Calculated properties

LuYAu2Bi4 (space group No. 99) / DFT (r2SCAN) / density of states within about 0.2 eV of the Fermi energy 0.370 states/eV per atom